DFT (PBEsol) predicts that Ga2AlMo3Sb3 (Fmm2) has an electronic DOS in a window of about ±0.4 eV centered on the Fermi energy of 0.233 states/eV per atom, a G_VRH of 119.8 GPa, a VRH-averaged elastic modulus E of 285.7 GPa, a frequency of the highest optical mode at Γ in the computed cell of 325.9 cm^-1, a mixing energy relative to MoAlSb and MoGaSb in the I4mm structure of 1.589 meV atom⁻¹ and a Poisson's ratio (Voigt–Reuss–Hill average) of 0.193.

hybrid DFT (HSE06) predicts that MoW3Ir2Cu2 (C222) has an electronic DOS in a window of about ±0.4 eV centered on the Fermi energy of 0.662 states/eV per atom, a frequency of the highest optical mode at Γ in the computed cell of 236.7 cm^-1 and a mixing energy relative to W2IrCu and Mo2IrCu in the I4/mmm structure of -5.093 meV atom⁻¹.

vdW-DF-cx gives Cu2AuAgSr2Si4 (C222) an electronic DOS in a window of about ±0.4 eV centered on the Fermi energy of 0.322 states/eV per atom and a mixing energy relative to SrAuCuSi2 and SrAgCuSi2 in the I-4m2 structure of -0.705 meV atom⁻¹.

optPBE-vdW predicts that In2Rh4Nb3Ta (Amm2) has an electronic DOS in a window of about ±0.4 eV centered on the Fermi energy of 0.821 states/eV per atom and a mixing energy relative to Ta2Rh2In and Nb2Rh2In in the I4/mmm structure of 0.818 meV atom⁻¹.

DFT (r2SCAN) predicts that Ti4As4Te3Se (C2) has an electronic DOS in a window of about ±0.4 eV centered on the Fermi energy of 0.214 states/eV per atom, a frequency of the highest optical mode at Γ in the computed cell of 299.8 cm^-1 and a mixing energy relative to TiAsTe and TiAsSe in the Immm structure of 12.81 meV atom⁻¹.

hybrid DFT (HSE06) predicts that WLuO4 (P2/c) (+1.6% isotropic strain within the (010) plane) has an electronic DOS in a window of about ±0.4 eV centered on the Fermi energy of 0.225 states/eV per atom, an E_strained − E_unstrained of 5.178 meV atom⁻¹ and a direction-averaged in-plane stress σ_ip (positive for tension) of 4.313 GPa.

BEEF-vdW gives Nb2HfCaB8 (Immm) an electronic DOS in a window of about ±0.4 eV centered on the Fermi energy of 0.159 states/eV per atom.

DFT (r2SCAN) predicts that WTiGeSi3 (P4/mmm) has an electronic DOS in a window of about ±0.4 eV centered on the Fermi energy of 0.316 states/eV per atom.

DFT (PBEsol) predicts that CaLaGaSi (Amm2) has an electronic DOS in a window of about ±0.4 eV centered on the Fermi energy of 0.556 states/eV per atom.

rev-vdW-DF2 predicts that SnHf2STe3Se2 (P1) has an electronic DOS in a window of about ±0.4 eV centered on the Fermi energy of 0.287 states/eV per atom.

DFT (r2SCAN) predicts that GaIn2Co3Sc6 (Cmmm) has an electronic DOS in a window of about ±0.4 eV centered on the Fermi energy of 0.423 states/eV per atom, a spin polarization near the Fermi level of 11.73 % and a max. atomic spin moment m_s of 1.558 Bohr magnetons.

DFT (PBEsol) predicts that trisilver arsenate (P-43n) (+3% isotropic strain within the (001) plane) has an electronic DOS in a window of about ±0.4 eV centered on the Fermi energy of 0.293 states/eV per atom, an E_strained − E_unstrained of 5.303 meV atom⁻¹ and a direction-averaged in-plane stress σ_ip (positive for tension) of 1.960 GPa.

r2SCAN+rVV10 gives TiHf3Se5Te3 (P3m1) (under 2 GPa) an electronic DOS in a window of about ±0.4 eV centered on the Fermi energy of 0.266 states/eV per atom.

r2SCAN-L predicts that Cr8Ta3Zr (P-4m2) has an electronic DOS in a window of about ±0.4 eV centered on the Fermi energy of 0.909 states/eV per atom.

DFT (PBEsol) gives RhNiCa2 (Immm) an electronic DOS in a window of about ±0.4 eV centered on the Fermi energy of 0.533 states/eV per atom and a frequency of the highest optical mode at Γ in the computed cell of 244.8 cm^-1.

OFR2 gives AlGaTe2 (P4/mmm) an electronic DOS in a window of about ±0.4 eV centered on the Fermi energy of 0.357 states/eV per atom.

DFT (LDA) predicts that LaAg2ZnIn (Cmcm) has an electronic DOS in a window of about ±0.4 eV centered on the Fermi energy of 0.665 states/eV per atom.

DFT (PBEsol) gives Mo4Nb (P-1) an electronic DOS in a window of about ±0.4 eV centered on the Fermi energy of 0.533 states/eV per atom and a frequency of the highest optical mode at Γ in the computed cell of 269.6 cm^-1.

DFT (r2SCAN) predicts that Mg3AlB8 (P6/mmm) has an electronic DOS in a window of about ±0.4 eV centered on the Fermi energy of 0.167 states/eV per atom, a G_VRH of 135.9 GPa, a VRH-averaged elastic modulus E of 320.2 GPa, a second-order elastic constant C11 of 512.6 GPa, a second-order elastic constant C12 of 60.79 GPa and a second-order elastic constant C13 of 12.48 GPa.

HISS gives Ti8Fe2ZnCd (I4/mmm) (+0.75% uniaxial strain along [001]) an electronic DOS in a window of about ±0.4 eV centered on the Fermi energy of 0.469 states/eV per atom, an E_strained − E_unstrained of 0.219 meV atom⁻¹ and an applied uniaxial stress (σ > 0 for tension) of 0.661 GPa.

rev-vdW-DF2 gives La3In2 (Immm) an electronic DOS in a window of about ±0.4 eV centered on the Fermi energy of 1.055 states/eV per atom.

DFT (PBEsol) gives MoVC (I-42d) an electronic DOS in a window of about ±0.4 eV centered on the Fermi energy of 0.712 states/eV per atom.

DFT (PBEsol) predicts that Mn4Rh4BiSb3 (P-43m) has an electronic DOS in a window of about ±0.4 eV centered on the Fermi energy of 0.647 states/eV per atom, a spin polarization near the Fermi level of 15.81 % and a max. atomic spin moment m_s of 3.557 Bohr magnetons.

optB86b-vdW predicts that AuCu5 (P2/m) has an electronic DOS in a window of about ±0.4 eV centered on the Fermi energy of 0.300 states/eV per atom.

DFT (PBEsol) gives Cr2Ti3Si2C7 (R3m) an electronic DOS in a window of about ±0.4 eV centered on the Fermi energy of 0.299 states/eV per atom, a spin polarization near the Fermi level of 34.93 % and a max. atomic spin moment m_s of 1.481 Bohr magnetons.

DFT (PBEsol) predicts that Pt2Pd2Cd (Immm) (remark: doubtful: it relaxed to a cell whose proportions differ from the given one's by over 8%) has an electronic DOS in a window of about ±0.4 eV centered on the Fermi energy of 1.061 states/eV per atom and a frequency of the highest optical mode at Γ in the computed cell of 211.5 cm^-1.

OFR2 predicts that GaRhVTi (F-43m) has an electronic DOS in a window of about ±0.4 eV centered on the Fermi energy of 0.331 states/eV per atom, a spin polarization near the Fermi level of -56.02 % and a max. atomic spin moment m_s of 2.244 Bohr magnetons.

DFT (PBEsol) gives Pt2Hf3 (C2/m) an electronic DOS in a window of about ±0.4 eV centered on the Fermi energy of 0.982 states/eV per atom.

DFT (LDA) predicts that CoInO4 (P21/c) (on the lattice of IrInO4) has an electronic DOS in a window of about ±0.4 eV centered on the Fermi energy of 0.643 states/eV per atom, a spin polarization near the Fermi level of -57.62 % and a max. atomic spin moment m_s of 0.996 Bohr magnetons.

hybrid DFT (HSE06) predicts that Pt3La2Ca (P4/mmm) has an electronic DOS in a window of about ±0.4 eV centered on the Fermi energy of 0.425 states/eV per atom.

DFT (r2SCAN) gives Nb4Ti2CN5 (P3m1) an electronic DOS in a window of about ±0.4 eV centered on the Fermi energy of 0.330 states/eV per atom, a spin polarization near the Fermi level of 17.48 % and a max. atomic spin moment m_s of 0.550 Bohr magnetons.

SCAN+rVV10 predicts that PbRh2Y2Si (Imma) has an electronic DOS in a window of about ±0.4 eV centered on the Fermi energy of 0.620 states/eV per atom.